## Ca4Ni4MoO3(PO4)(P2O7)3 (P1, No. 1)
r²SCAN+U results
magnetic moment: 0.02 μB per atom